First-principles data

We ran r2SCAN meta-GGA on the PtIr5(110) surface (P4/mmm, No. 123) (5.8 Å film) and found that its work function φ is 5.49 eV.